Computed values

Task: estimate the PBEsol result for Sr3AsSb (space group Pmmn).
Answer: mean atomic volume 34.5 Å³ per atom

Q: What does r2SCAN give for a copper substitutional on platinum in Pt3In2 (space group P63/mmc) (1 in 24)?
A: The energy of substitution is 0.74 eV.

Q: What does PBEsol give for hexagonal strontium nickelate?
A: The mean atomic volume is 11.7 Å³ per atom.

Task: estimate the vdW-DF3-opt2 result for the (1 0 0) surface plane of Y2Cu2O5 (space group C2/m) (11.5 Å film).
Answer: DOS within ~0.2 eV of EF 0.304 states/eV per atom